DFT results

formula; space group; case; functional; result
hexagonal yttrium oxide sulfide; P3̄m1; gap: G0W0; the Bethe-Salpeter equation (on r²SCAN's bands); "binding energy of the lowest singlet exciton by the Bethe-Salpeter equation 0.322 eV; height of the first bright exciton above the lowest singlet 0.000 meV; height of the lowest singlet exciton above the lowest triplet 43.9 meV"
F₂TeTh; Pmmn; gap: HSE06; the Bethe-Salpeter equation (on r²SCAN's bands); binding energy of the lowest singlet exciton by the Bethe-Salpeter equation 0.234 eV